crystal  space group  case  method  ¹⁴N nuclear quadrupole coupling constant [MHz]  integrated spin magnetization in the atom's Voronoi volume [electrons]
GaN (gallium(III) nitride)  -  substitutional sodium on the gallium site, charge -1, spin 1/2, about Cs symmetry, nucleus: N with 3 Ga at 1.94 to 1.95 Å and 1 Na at 2.26 Å, with the most spin  r2SCAN on HSE06 geometries  3.22  0.696
β-silicon nitride  P6_3/m, No. 176  complex formed by interstitial oxygen and substitutional aluminum on the silicon site, charge +1, spin 1, about C1 symmetry, nucleus: N with 3 Si at 1.74 to 1.76 Å, 2.8 Å from the atom with the most spin  r2SCAN on HSE06 geometries  -1.05  0.140